DFT results

We ran RPBE on O diffusion along the Σ5 (310)[001] symmetric tilt grain boundary in fcc Ag (remark: the same calculation in r2SCAN missed its lab check) and found that its segregation energy referenced to the solute's lowest-energy site in bulk Ag (negative values favor segregation) is -0.61 eV.